Computed values

When the band of the antisymmetric Co-O stretch of O bonded to three Co and Mo (one mode per cell) at the reacting site after the step MoOCl4 → MoOCl3* + Cl* on bare Co(0001) surface (0.8 nm² cell) is calculated with r2SCAN+rVV10 (remark: not checked against measurements; the product may have lower forms), the IR band intensity per simulation cell (electric field along the surface normal) is 0.0 km/mol. We ran r2SCAN on an O atom (bonded to 4 In; 3.97 Å from the defect) at an O vacancy holding two H (charge 0; as two H on metals; the missing O was bonded to 3 In; nearest metals In at 2.1 Å, In at 2.2 Å, In at 2.2 Å, In at 3.0 Å and In at 3.4 Å) in amorphous In-Ga-Zn oxide (In:Ga:Zn = 4:1:1) (remark: not checked against measurements; a learned potential made the glass; with the core hole its sign may differ) and found that its initial-state O 1s core-level binding energy shift relative to the O average in the defect-free film is 0.44 eV and its initial-state O 1s core-level shift (CLS) from the same atom's binding energy in the pristine structure is -0.04 eV. We ran r2SCAN+rVV10 on Rh/Re(0001) (single adatom) and found that its closest Re separation at the diffusion saddle point (lowest-barrier hop) is 2.43 Å, its saddle-point height over the outermost atom of the clean surface, lowest-energy hopping path is 1.96 Å, its q_Bader(TS), lowest-barrier hop is -0.37 e and its magnitude of the adatom's Hirshfeld magnetic moment (spin only) at the easiest hop's transition state is 0.47 μ_B. When the band of the twist of CH2 bonded to C and Ir (mixed with the wag of CH2 bonded to C and Ir; wag of CH2 bonded to two C; one mode per cell) at the reacting site after the step Ru(EtCp)2 → C14H17Ru* + H* (Ru(EtCp)2 dissociates at a C-H bond of an ethyl's CH3) on bare Ir(111) surface (1.0 nm² cell) is calculated with PBEsol (remark: not checked against measurements; the product may have lower forms), the IR band intensity per simulation cell (electric field along the surface normal) is 0.6 km/mol. We ran r2SCAN ΔSCF on r2SCAN+rVV10 geometries on an O atom (in Cl2MoO; bonded to Mo, and to Si and Ti of the surface) of reacted MoOCl4 (split into Cl2Mo (on Si and Ti), O (on Si and Ti) and 2 × Cl (on Ti)) on clean (001)-oriented C54 TiSi2 surface (coverage 0.64 per nm²) (remark: not checked against measurements; the thin slab distorts; the surface is metastable, as it has a lower form; other products may be lower) and found that its ΔBE(O 1s) vs. O bonded to Mo in MoOCl4(g) (adsorbate-free surface work function Φ added) is -5.17 eV, its O 1s BE shift, initial-state part (adsorbate-free surface WF added, reference: O bonded to Mo in gas-phase MoOCl4) is -3.13 eV and its electronic relaxation part of the work-function-corrected oxygen 1s XPS shift vs. O attached to Mo in MoOCl4 vapour (Φ of the adsorbate-free surface added) is -2.04 eV. When the gas-phase protolysis NiCp(NO) + N2H4 → Ni(NH2NH)(NO) + CpH is calculated with transition-state theory with Eckart tunneling on PBE0-D3(BJ)//ωB97X-D3(BJ) (remark: the same calculation in ωB97M-V missed its lab check on rates; spin-contaminated), the log10 k at 100 °C (high-pressure limit, k in cm³ molecule⁻¹ s⁻¹) is -30.5, the log10 k at 200 °C (high-pressure limit, k in cm³ molecule⁻¹ s⁻¹) is -26.7, the log10 k at 300 °C (high-pressure limit, k in cm³ molecule⁻¹ s⁻¹) is -24.3 and the log10 k at 400 °C (high-pressure limit, k in cm³ molecule⁻¹ s⁻¹) is -22.6. We ran optB88-vdW//rev-vdW-DF2 on the reaction CH2C* → CH2* + C* on Si-terminated tetragonal MoSi2(112) (remark: the same calculation in rev-vdW-DF2 missed its lab check; the surface itself rearranges; the saddle has no imaginary mode on a rigid slab) and found that its activation energy from the adsorbed reactant is 1.30 eV. We ran r2SCAN on F at an interstitial site in B2 Ti1 (space group P6/mmm, hexagonal) (under 1 bar of F2, if no compound forms) (remark: not checked against measurements) and found that its base-10 logarithm of the solid solubility of fluorine at 100 °C in atoms per matrix atom is -55.5, its base-10 logarithm of the solid solubility of fluorine at 400 °C in atoms per matrix atom is -32.9 and its base-10 logarithm of the solid solubility of fluorine at 800 °C in atoms per matrix atom is -22.3. When a lone In adatom at a square-microfaceted A step on Pt(111) is calculated with PBEsol, the energy change on moving from the terrace to the foot of the step is -0.825 eV. We ran HSE06 on a P atom occupying a Si lattice site complexed with a Ti atom occupying a Si lattice site in β-Si3N4 (in its lowest form at each charge) (remark: the supercell may bias an open shell's anisotropy; not checked against measurements) and found that its CTL (0/-2) referenced to the valence band edge, cell volume changed hydrostatically by -1.5% is 4.455 eV, its CTL (0/-2) referenced to the valence band edge, cell volume changed hydrostatically by +1.5% is 4.323 eV, its (0/-2) charge transition level above the VBM at -2% biaxial strain in the (001) plane is 4.642 eV, its (0/-2) charge transition level above the VBM at +2% biaxial strain in the (001) plane is 4.084 eV, its defect level E(0/-2) − Ev in the most stable orientation, uniaxially stressed along [100] to -1% strain is 4.425 eV and its defect level E(0/-2) − Ev in the most stable orientation, uniaxially stressed along [100] to +1% strain is 4.320 eV. We ran transition-state theory on r2SCAN+rVV10 on the reaction O-Mn(C5H5)* + H2O + H2O → O-Mn(OH)* + CpH + H2O (co-reactant's ligand exchange; following O-H* + MnCp2 → O-Mn(C5H5)* + CpH; the grafted Mn is bonded to one O and one OH of the surface) on hydroxylated α-cristobalite SiO2(101) with 4.9 single silanols per nm² (1.63 nm² cell) (remark: this method missed its lab check on barriers; a higher saddle may lie on the way; a second program differs on some of this step's energies; the products lie above the transition state; the reference surface isn't in its lowest form; the reference surface relaxed to a lower form) and found that its log10(k/s⁻¹) from the adsorbed state at 100 °C is -2.5, its log10(k/s⁻¹) from the adsorbed state at 200 °C is 0.7, its log10(k/s⁻¹) from the adsorbed state at 300 °C is 2.7 and its log10(k/s⁻¹) from the adsorbed state at 400 °C is 4.2. When the reaction Si-O + NH3 → Si-NH2 + H-O of one molecule with one Si-O bond in La2Si2O7 glass (at one 1.62 Å bond picked for a low transition state, with the attacked Si bonded to 4 O, and the leaving O to 1 Si and 2 La at angles of 85° and 125° to the bond, in the product) is calculated with r2SCAN+rVV10 (remark: a learned potential made the glass; other bonds change too), the Bader atomic charge Q of the attacked silicon centre is 3.19 e, the atoms-in-molecules (AIM) net charge of the leaving oxygen is -1.30 e, the net atomic charge of the molecule's N from Bader analysis is -1.68 e and the net atomic charge of the transferred H from Bader analysis is 0.58 e.